Simulation summary

1. Ru(0001) with 1 ML of H in fcc sites, C atom (bonded to 3 H and C; one of 3 alike) of intact adsorbed (3-aminopropyl)triethoxysilane, adsorbate coverage of 0.63 per nm²: r2SCAN on r2SCAN+rVV10 geometries (remark: at best metastable, as a reacted form is lower) ground-state QTAIM charge of C 0.00 e, final-state partial charge on C from Bader analysis, including the charge of the core hole -1.12 e, core-hole-induced increase in the adsorbate's Bader electron count (overestimates CT) 0.21, range (max − min) of C 1s shifts over like atoms in the initial-state approximation 0.26 eV
2. hydroxylated wurtzite ZnO(0001), with 5.6 bridging OH per nm², C atom (bonded to 3 F and C; one of 2 alike) of intact adsorbed hexafluoroacetylacetone (enol), coverage 0.92 per nm²: r2SCAN on r2SCAN+rVV10 geometries (remark: the slab has an unscreened polarization field; a bond of the surface opens) ground-state QTAIM charge of C 1.81 e, final-state partial charge on C from Bader analysis, including the charge of the core hole 0.91 e, core-hole-induced increase in the adsorbate's Bader electron count (overestimates CT) 0.21, range (max − min) of C 1s shifts over like atoms in the initial-state approximation 0.34 eV
3. bare β-Si3N4(0001), C atom (in C2F3; bonded to 2 F and C, and to Si of the surface) of reacted hexafluorobutadiene (split into C2F3 (on N and Si), C2F2 (on N and Si) and F (on Si)), coverage 0.67 per nm²: r2SCAN on r2SCAN+rVV10 geometries (remark: the surface is metastable, as it has a lower form; other products may be lower; less sure, as electrons probably drifted into a level that the hole pulls down) final-state partial charge on C from Bader analysis, including the charge of the core hole 0.09 e, core-hole-induced increase in the adsorbate's Bader electron count (overestimates CT) 0.51
4. bare cubic TaN(100), distorted, C atom (bonded to N and 3 C; one of 2 alike) of intact adsorbed W(NtBu)2(NMe2)2, coverage 0.65 per nm²: r2SCAN on r2SCAN+rVV10 geometries (remark: the thin slab distorts; the surface is metastable, as it has a lower form; at best metastable, as a reacted form is lower; a bond of the surface opens) ground-state QTAIM charge of C 0.50 e, range (max − min) of C 1s shifts over like atoms in the initial-state approximation 0.34 eV
5. Si(100)-(2×1), with one F on each dimer atom, C atom (bonded to H, 2 C and O) of intact adsorbed AlMe2(OiPr), coverage 0.85 per nm²: r2SCAN on r2SCAN+rVV10 geometries (remark: at best metastable, as a reacted form is lower) ground-state QTAIM charge of C 0.35 e
6. pristine Al(111), C atom (in CH3Al; bonded to 3 H and Al) of the adsorbed product of the step AlMe2* → AlMe* + Me* (earlier: AlMe3 monomer dissociates at its bond to Me), adsorbate coverage of 0.91 per nm²: r2SCAN on r2SCAN+rVV10 geometries (remark: the product may have lower forms) ground-state QTAIM charge of C -0.79 e, final-state partial charge on C from Bader analysis, including the charge of the core hole -1.36 e, core-hole-induced increase in the adsorbate's Bader electron count (overestimates CT) 1.20
7. (101)-oriented α-cristobalite SiO2 with a single-silanol surface concentration of 4.9 × 10¹⁴ cm⁻², C atom (in C6H18SbSi2Zn; bonded to 3 H and Si; one of 6 alike) of the adsorbed product of the step O-ZnCl* + Sb(SiMe3)3 → O-Zn(Sb(SiMe3)2)* + SiMe3Cl (earlier: ZnCl2 binds at O-H and loses Cl as HCl), adsorbate coverage of 0.61 per nm²: r2SCAN on r2SCAN+rVV10 geometries (remark: the product may have lower forms) ground-state QTAIM charge of C -0.69 e, range (max − min) of C 1s shifts over like atoms in the initial-state approximation 0.31 eV
8. pristine Ir(111), C atom (bonded to 2 H, N and C; one of 4 alike) of intact adsorbed SiH2(NEt2)2, adsorbate coverage of 0.63 per nm²: r2SCAN on r2SCAN+rVV10 geometries (remark: at best metastable, as a reacted form is lower) ground-state QTAIM charge of C 0.42 e, final-state partial charge on C from Bader analysis, including the charge of the core hole -0.74 e, core-hole-induced increase in the adsorbate's Bader electron count (overestimates CT) 0.46, range (max − min) of C 1s shifts over like atoms in the initial-state approximation 0.59 eV
9. hydroxylated anatase TiO2(001) slab with 4.7 terminally bound OH per nm² of surface, C atom (bonded to 3 H and C; C-C 1.49 Å) of intact adsorbed acetylacetone (enol), adsorbate coverage of 0.78 per nm²: r2SCAN on r2SCAN+rVV10 geometries (remark: the real surface's full reconstruction is left out) ground-state QTAIM charge of C 0.03 e, final-state partial charge on C from Bader analysis, including the charge of the core hole -1.13 e, core-hole-induced increase in the adsorbate's Bader electron count (overestimates CT) 0.09
10. 4H-silicon carbide, Ti_{Si}–F_{i} complex, 4H host, defect of charge -1 at the Si site having 4 C atoms between 1.89 and 1.90 Å away: r2SCAN C Bader charge averaged over 3 atoms located 2.0 Å from the center of the defect -2.48 e, Si Bader charge averaged over 2 atoms located 2.4 Å from the center of the defect 2.76 e, Si Bader charge averaged over 2 atoms located 2.7 Å from the center of the defect 2.71 e, C Bader charge averaged over 3 atoms located 2.9 Å from the center of the defect -2.67 e, C Bader charge (one atom, 3.0 Å from the defect center) -2.60 e, Si Bader charge (one atom, 3.5 Å from the defect center) 2.71 e
11. pristine Cu(111), C atom (bonded to 3 H and C) of intact adsorbed RuCpEt(CO)2, adsorbate coverage of 1.14 per nm²: r2SCAN on r2SCAN+rVV10 geometries ground-state QTAIM charge of C 0.01 e, final-state partial charge on C from Bader analysis, including the charge of the core hole -1.12 e, core-hole-induced increase in the adsorbate's Bader electron count (overestimates CT) 0.59
12. hydroxylated (-111) face of monoclinic-phase ZrO2 bearing 4.5 bridging OH groups per square nanometer, C atom (bonded to 2 H, C and Al; C-C 1.53 Å, C-Al 2.01 Å) of intact adsorbed AlEt3, adsorbate coverage of 0.75 per nm²: r2SCAN on r2SCAN+rVV10 geometries (remark: a bond of the surface opens) ground-state QTAIM charge of C -0.60 e, final-state partial charge on C from Bader analysis, including the charge of the core hole -1.30 e, core-hole-induced increase in the adsorbate's Bader electron count (overestimates CT) 0.14
13. am-Al2O3 with a surface OH concentration of 7.2 per nm², C atom (bonded to 3 H and C) of intact adsorbed EtNH2, adsorbate coverage of 0.90 per nm²: r2SCAN on r2SCAN+rVV10 geometries (remark: one small patch, and a learned potential made the glass; the surface is metastable, as it has a lower form) ground-state QTAIM charge of C 0.08 e, final-state partial charge on C from Bader analysis, including the charge of the core hole -1.11 e, core-hole-induced increase in the adsorbate's Bader electron count (overestimates CT) 0.07
14. bare InAs (110) substrate, C atom (in C2H6Al; bonded to 3 H and Al; C-Al 1.95 Å) of the adsorbed product of the step AlMe3 → AlMe2* + Me*, adsorbate coverage of 0.64 per nm²: r2SCAN on r2SCAN+rVV10 geometries (remark: the product may have lower forms) ground-state QTAIM charge of C -0.69 e, final-state partial charge on C from Bader analysis, including the charge of the core hole -1.36 e, core-hole-induced increase in the adsorbate's Bader electron count (overestimates CT) 0.22
15. pristine W(110), C atom (in C4H10AlO; bonded to 3 H and Al) of the adsorbed product of the step AlMe2(OiPr) → AlMe(OiPr)* + Me*, adsorbate coverage of 0.88 per nm²: r2SCAN on r2SCAN+rVV10 geometries (remark: the product may have lower forms) ground-state QTAIM charge of C -0.79 e
16. hydroxylated monoclinic HfO2(-111), with 2.3 terminal OH and 2.3 bridging OH per nm², C atom (in C8H18HfO2; bonded to O and 3 C; one of 2 alike) of the adsorbed product of the step O-H* + O-Hf(OtBu)3* → (O)2Hf(OtBu)2* + tBuOH (earlier: Hf(OtBu)4 binds at O-H and loses OtBu as tBuOH), coverage 0.76 per nm²: r2SCAN on r2SCAN+rVV10 geometries (remark: the product may have lower forms) ground-state QTAIM charge of C 0.52 e, final-state partial charge on C from Bader analysis, including the charge of the core hole -0.57 e, core-hole-induced increase in the adsorbate's Bader electron count (overestimates CT) 0.17